Computed values

Compound  Space group  Functional  Result
YBeSi  No. 194  DFT-r2SCAN  density 3.98 g/cm³; cohesive energy 4.91 eV/atom; states at Fermi level 0.41 per eV per atom
ordered Ba0.5Sr0.5F2  No. 123  DFT-r2SCAN  shear modulus 30 GPa; Young's modulus 78 GPa